Simulation summary

compound	system	method	remark	max. Ar depth relative to the highest host atom (positive below, negative above) [Å]	projectile–Se d_min over the whole run [Å]	projectile–W d_min over the whole run [Å]	largest recoil energy imparted to any one selenium atom of the target [eV]	largest recoil energy imparted to any one tungsten atom of the target [eV]
one-layer-thick 2D WSe₂	one impact of a neutral 25 eV Ar atom, at normal incidence, lateral offsets 0.51 Å from Se at the top and 1.48 Å from W 1.7 Å down from the top, surface at 0 K	r2SCAN molecular dynamics	one trajectory, not a mean	-1.21	1.60	3.13	11.70	5.67